DFT results

[MS-PBEl] lead barysilite (Pb3Si2O7): theoretical band gap = 2.7 eV
[r2SCAN+D3(BJ)] NbMo3S7Se (P3m1): E_f = -1.1 eV/atom
[GGA-PBEsol] ScMnAu2 (P4/mmm) (remark: not the ground state): theoretical band gap = 0.0 eV
[HSE06+D3] NOClF4 (I4cm), external pressure of 1 GPa: volume per atom = 14 A^3/atom
[mBEEF] MoAs (Cmcm), lattice parameters set to NbAs values: electronic density of states near the Fermi level (within about 0.4 eV) = 0.733 states/eV per atom
[LDA] Y3Cu2Au (P4/mmm) (remark: doubtful: it includes the strain energy of another functional's geometry): E_f = -0.4 eV/atom
[MS1] LaMn2SiN (Cmcm): net magnetic moment μ = 0.0 μB/atom
[PET-OMAD-S (machine-learned potential)] MgAg2SnSe4 (I-42m): elastic tensor component C44 = 21.22 GPa, Poisson's ratio (Hill) = 0.371, longitudinal wave speed cL in a polycrystal = 3.615 km/s, transverse acoustic velocity vT in polycrystalline form = 1.639 km/s, Debye temperature from elastic wave velocities = 184.1 K
[r2SCAN+D3(BJ)] TiNbTe (P4/nmm), on the lattice of TiNbSe: electronic density of states near the Fermi level (within about 0.2 eV) = 0.709 states/eV per atom
[HSE] MoNbSeTe3 (P3m1), lattice parameters set to MoVSeTe3 values: theoretical band gap = 0.0 eV
[PET-OMat-S (machine-learned potential)] HoInSe2 (R-3m): E_f = -1.3 eV/atom
[BEEF-vdW] Sn4Si9C (Cm): E_f = 0.3 eV/atom
[MS0] Ge2C3 (C2/m): electron effective mass m* = 0.64 m_e
[revTPSS] Kr (Fm-3m), at 3 GPa: theoretical band gap = 8.0 eV [expt.: Kr (solid) at ambient pressure: band gap 11.6 eV (direct)]
[optB88-vdW+SOC] Mg4Co2NiZn (R-3m): net magnetic moment μ = 0.1 μB/atom
[r²SCAN] MnFePt2Ni4 (Pmm2): D_calc = 12.29 g/cc, average nearest-neighbor distance = 2.548 Å, length of lattice vector a = 3.644 Å, lattice constant b = 3.706 Å, lattice parameter c = 7.364 Å, average of the 12 shortest interatomic distances from the Pt site = 2.628 Å
[HSE06+D3(BJ)] C10H2I2O2S2 (P21/c), at 6 GPa: electron effective mass m* = 1.51 m_e
[GGA-PBEsol] InSnAs (I4mm) (remark: without LO-TO splitting): highest phonon wavenumber at q = 0 (without LO–TO splitting) = 109 cm-1
[DD-RSH-CAM] C17H22B10 (P-1): theoretical band gap = 3.8 eV
[LDA] YNi4B (P6/mmm), (0001) in-plane biaxial strain of +0.5%: electronic density of states near the Fermi level (within about 0.4 eV) = 0.597 states/eV per atom
[rVV10] C8H16N2O8S2 (P-1), -1% [001] uniaxial strain (remark: doubtful): directionally averaged hole effective mass (harmonic mean) = 8.006 m_e
[HSE12s] kesterite Cu2ZnGeS4: theoretical band gap = 2.3 eV [expt.: band gap 1.85 eV (kesterite, direct)]
[HSE] post-aragonite CaCO3, external pressure of 6 GPa: theoretical band gap = 6.3 eV
[GGA-PBEsol] Mg2Ti4CN (P-3m1), -2% [0001] uniaxial strain: electronic density of states near the Fermi level (within about 0.2 eV) = 0.703 states/eV per atom, elastic strain energy = 3.720 meV per atom, uniaxial normal stress (compression negative) = -4.052 GPa